Calculated properties

- hafnium oxide (Pca2_1, #29): PW91 (remark: doubtful: it includes the strain energy of another functional's geometry) energy relative to the P21/c phase 21.63 meV per atom